DFT results

DFT (r2SCAN) gives Zn3(BO3)2 in C2/c a nearest-neighbour B–O distance of 1.36 angstrom and a nearest-neighbour Zn–O distance of 1.90 angstrom.

r2SCAN+rVV10 gives KAgYBr5 in C2/c a nearest-neighbour Ag–Br distance of 2.67 angstrom, a nearest-neighbour Y–Br distance of 2.76 angstrom and a nearest-neighbour K–Br distance of 3.19 angstrom.

r2SCAN+rVV10 predicts that Mg2I3Br in C2/m has a nearest-neighbour Mg–Br distance of 2.70 angstrom and a nearest-neighbour Mg–I distance of 2.87 angstrom.

DFT (r2SCAN) gives Ra5CmO6 in C2/m a minimum Cm–O interatomic distance of 2.42 angstrom and a nearest-neighbour Ra–O distance of 2.75 angstrom.

DFT (r2SCAN) gives PtGaAl4 in I41/amd a nearest-neighbour Pt–Al distance of 2.54 angstrom and a nearest-neighbour Ga–Al distance of 2.62 angstrom.

DFT (r2SCAN) predicts that BaRh2Zn in R3m has a Rh–Rh nearest-neighbor distance of 2.55 angstrom, a nearest-neighbour Rh–Zn distance of 2.57 angstrom and a nearest-neighbour Ba–Rh distance of 3.04 angstrom.

DFT (r2SCAN) predicts that Y3Pd3Ga2 in Cmcm has a nearest-neighbour Pd–Ga distance of 2.53 angstrom, a nearest-neighbour Y–Pd distance of 2.98 angstrom and a nearest-neighbour Y–Ga distance of 3.06 angstrom.

DFT (r2SCAN) gives SrRhTeO6 in P-31c a nearest-neighbour Te–O distance of 1.94 angstrom, a nearest-neighbour Rh–O distance of 1.99 angstrom and a nearest-neighbour Sr–O distance of 2.53 angstrom.

r2SCAN+rVV10 predicts that RbZnAuS2 in Cmme has a nearest-neighbour Au–S distance of 2.33 angstrom, a nearest-neighbour Zn–S distance of 2.37 angstrom and a nearest-neighbour Rb–S distance of 3.43 angstrom.

r2SCAN+rVV10 gives C14H8CuF4N4O4 in P-1 a nearest-neighbour Cu–N distance of 1.96 angstrom.

r2SCAN+rVV10 gives La6CP2S3 in C2/m a nearest-neighbour La–C distance of 2.74 angstrom, a nearest-neighbour La–P distance of 2.93 angstrom and a nearest-neighbour La–S distance of 2.94 angstrom.

DFT (r2SCAN) predicts that CuZn3Ga in Cmcm has a nearest-neighbour Cu–Ga distance of 2.48 angstrom and a nearest-neighbour Cu–Zn distance of 2.52 angstrom.

DFT (r2SCAN) gives Sc3RhS6 in R-3 a nearest-neighbour Rh–S distance of 2.41 angstrom and a nearest-neighbour Sc–S distance of 2.56 angstrom.

DFT (r2SCAN) gives W2Cr3Mn in R-3m a Cr–Cr nearest-neighbor distance of 2.35 angstrom, a nearest-neighbour Cr–Mn distance of 2.44 angstrom and a nearest-neighbour W–Mn distance of 2.77 angstrom.

DFT (r2SCAN) gives Na3Cd3OsO8 in R-3m a nearest-neighbour Os–O distance of 1.90 angstrom, a nearest-neighbour Cd–O distance of 2.20 angstrom and a nearest-neighbour Na–O distance of 2.37 angstrom.

DFT (r2SCAN) gives La2YNi2 in P4/mbm a Ni–Ni nearest-neighbor distance of 2.67 angstrom, a nearest-neighbour La–Ni distance of 3.01 angstrom and a nearest-neighbour Y–Ni distance of 3.09 angstrom.

r2SCAN+U predicts that Sr2YAgCu2O7 in Ima2 has a nearest-neighbour Cu–O distance of 1.91 angstrom, a nearest-neighbour Ag–O distance of 2.02 angstrom, a nearest-neighbour Y–O distance of 2.37 angstrom and a nearest-neighbour Sr–O distance of 2.43 angstrom.

DFT (r2SCAN) predicts that ZrCu2 in P6/mmm has a Cu–Cu nearest-neighbor distance of 2.46 angstrom and a nearest-neighbour Zr–Cu distance of 2.85 angstrom.

r2SCAN+rVV10 gives K3AsSe3 in P2_13 a nearest-neighbour As–Se distance of 2.41 angstrom and a nearest-neighbour K–Se distance of 3.22 angstrom.

DFT (r2SCAN) predicts that Mg4PtAu2 in R-3m has a nearest-neighbour Mg–Au distance of 2.74 angstrom and a nearest-neighbour Mg–Pt distance of 2.77 angstrom.

DFT (r2SCAN) predicts that Zr3Ni2CuAl3 in P-62m has a nearest-neighbour Cu–Al distance of 2.47 angstrom, a nearest-neighbour Ni–Al distance of 2.61 angstrom and a nearest-neighbour Zr–Ni distance of 2.73 angstrom.

DFT (r2SCAN) predicts that RaTeO3 in P2_1/m has a nearest-neighbour Te–O distance of 1.87 angstrom and a nearest-neighbour Ra–O distance of 2.84 angstrom.

DFT (r2SCAN) gives BaCaPd2Ga2 in P-3m1 a nearest-neighbour Pd–Ga distance of 2.57 angstrom, a nearest-neighbour Ca–Pd distance of 3.09 angstrom and a nearest-neighbour Ba–Ga distance of 3.54 angstrom.

DFT (r2SCAN) predicts that TbMnSi in P4/nmm has a nearest-neighbour Mn–Si distance of 2.56 angstrom and a nearest-neighbour Tb–Si distance of 2.99 angstrom.